Computed values

clean TiN(100) versus NH2/NH-terminated amorphous Si3N4 (4.3 and 4.3 nm⁻², respectively), initial uptake of tricarbonyl(trimethylenemethane)ruthenium after the inhibitor trimethoxy(propyl)silane (100 Pa; a layer with a one-molecule gap in each cell wherever it stays), 10 Pa precursor partial pressure
functional: transition-state theory on rev-vdW-DF2//r2SCAN+rVV10 (no better than guessing on published processes)
remark: this method missed its lab check on sticking probabilities; first steps on ideal surfaces, not a film's selectivity; one patch of a glass that a learned potential made; the limits are for a further step that takes 1 s or no time; the slab has a lower form; this approach missed its lab check on selectivity
lower bound on log10 of the TiN(100):Si3N4 uptake-rate ratio at 150 °C: 3.8
lower bound on log10 of the TiN(100):Si3N4 uptake-rate ratio at 250 °C: 0.6
lower bound on log10 of the TiN(100):Si3N4 uptake-rate ratio at 350 °C: -1.6
upper limit of lg(R_TiN(100)/R_Si3N4) at T = 150 °C: 13.7
upper limit of lg(R_TiN(100)/R_Si3N4) at T = 250 °C: 12.0
upper limit of lg(R_TiN(100)/R_Si3N4) at T = 350 °C: 9.7